Computed values

As2Se3 [C2/m], interstitial O, in the growth that favours it most, with chemical potentials relative to the elements of -1.96 eV for O by r2SCAN+rVV10 with HSE06 band edges (remark: a lower state may be missing; not checked against measurements) -> defect formation energy ΔHD,q (q = 0, EF = EV) 1.35 eV, defect formation energy ΔHD,q (q = -1, EF = EV) 2.10 eV, defect formation energy ΔHD,q (q = -2, EF = EV) 2.50 eV, defect formation energy with EF halfway between the VBM and CBM 1.35 eV
Si, substitutional nitrogen atom, under the most favourable growth conditions for the dopant, Δμ_N = -2.23 eV and Δμ_Si = 0 eV relative to the elemental phases by r2SCAN with HSE06 band edges (remark: not checked against measurements) -> defect formation energy ΔHD,q (q = 0, EF = EV) 3.82 eV, defect formation energy ΔHD,q (q = -1, EF = EV) 4.78 eV, defect formation energy with EF halfway between the VBM and CBM 3.82 eV
GaN, nitrogen-site bromine, under the most favourable growth conditions for the dopant, Δμ_Br = -1.31 eV and Δμ_N = -1.3 eV relative to the elemental phases by r2SCAN with HSE06 band edges + a hydrogenic model with r2SCAN's band mass (remark: not converged with the cell's size; not checked against measurements) -> defect formation energy ΔHD,q (q = +1, EF = EV) 2.68 eV, defect formation energy ΔHD,q (q = 0, EF = EV) 5.87 eV
β-Ga2O3 [C2/m, No. 12], gallium-site erbium, 4i site, CN = 6 (O), d_avg = 2.00 Å, optimal growth limit for incorporation, with μ_Er − μ_Er(elemental) = -4.95 eV and μ_Ga − μ_Ga(elemental) = -0.17 eV by r2SCAN with HSE06 band edges (remark: the guest's 4f shell is frozen; not checked against measurements) -> defect formation energy ΔHD,q (q = 0, EF = EV) 1.32 eV, defect formation energy with EF halfway between the VBM and CBM 1.32 eV
3R-MoS2 [R3m], Ni on Mo's site, in the growth that favours it most, with chemical potentials relative to the elements of -0.71 eV for Ni and -2.27 eV for Mo by r2SCAN+rVV10 with HSE06 band edges (remark: not checked against measurements) -> defect formation energy ΔHD,q (q = +1, EF = EV) 3.08 eV, defect formation energy ΔHD,q (q = 0, EF = EV) 3.11 eV, defect formation energy ΔHD,q (q = -1, EF = EV) 3.69 eV, defect formation energy ΔHD,q (q = -2, EF = EV) 4.91 eV, defect formation energy with EF halfway between the VBM and CBM 2.98 eV
ordered In0.125Al0.875N [Cm, No. 8], interstitial phosphorus, chemically ordered alloy, elemental reservoirs (Δμi = 0 for all species) by HSE (remark: a lower state may be missing; the guest may have taken a host atom's site; an unsure finite-size correction; not checked against measurements) -> defect formation energy ΔHD,q (q = +5, EF = EV) -2.75 eV
ZnInGaO4 [R3m, No. 160], zinc-site erbium, under the most favourable growth conditions for the dopant, Δμ_Er = -5.07 eV and Δμ_Zn = -0.21 eV relative to the elemental phases by r2SCAN with HSE06 band edges (remark: the guest's 4f shell is frozen; not checked against measurements) -> defect formation energy ΔHD,q (q = +1, EF = EV) -2.08 eV, defect formation energy with EF halfway between the VBM and CBM -0.57 eV
AlAs, aluminum-site zinc, under the most favourable growth conditions for the dopant, Δμ_Zn = -0.22 eV and Δμ_Al = -1.03 eV relative to the elemental phases by r2SCAN with HSE06 band edges (remark: not checked against measurements) -> defect formation energy ΔHD,q (q = 0, EF = EV) 0.77 eV, defect formation energy ΔHD,q (q = -1, EF = EV) 1.13 eV, defect formation energy with EF halfway between the VBM and CBM 0.08 eV
B-Ta2O5, oxygen-site phosphorus, occupying 8f with 2 Ta neighbours averaging 1.92 Å, pure elements as chemical-potential references by HSE (remark: a lower state may be missing; not checked against measurements) -> defect formation energy ΔHD,q (q = +3, EF = EV) -4.16 eV, defect formation energy ΔHD,q (q = -1, EF = EV) 11.06 eV
alpha-Al2O3 [R-3c, No. 167], interstitial nitrogen, optimal growth conditions for doping, N at -1.03 eV on a chemical-potential scale where the pure element is 0 by r2SCAN with HSE06 band edges (remark: a lower state may be missing; not checked against measurements) -> defect formation energy ΔHD,q (q = +2, EF = EV) 3.72 eV, defect formation energy ΔHD,q (q = +1, EF = EV) 5.89 eV, defect formation energy ΔHD,q (q = 0, EF = EV) 8.32 eV, defect formation energy ΔHD,q (q = -1, EF = EV) 12.27 eV, defect formation energy with EF halfway between the VBM and CBM 8.22 eV
2H-WS2 [P63/mmc, No. 194], tungsten-site scandium, under the most favourable growth conditions for the dopant, Δμ_Sc = -5.54 eV and Δμ_W = -2.74 eV relative to the elemental phases by r2SCAN+rVV10 with HSE06 band edges (remark: not checked against measurements) -> defect formation energy ΔHD,q (q = 0, EF = EV) 2.71 eV, defect formation energy ΔHD,q (q = -1, EF = EV) 2.83 eV, defect formation energy ΔHD,q (q = -2, EF = EV) 3.83 eV, defect formation energy with EF halfway between the VBM and CBM 2.04 eV
HfZrO4 [P21], interstitial C, an ordered alloy, in the growth that favours it most, with chemical potentials relative to the elements of 0 eV for C by r2SCAN with HSE06 band edges (remark: a lower state may be missing; an unsure finite-size correction; not checked against measurements) -> defect formation energy ΔHD,q (q = +4, EF = EV) -5.48 eV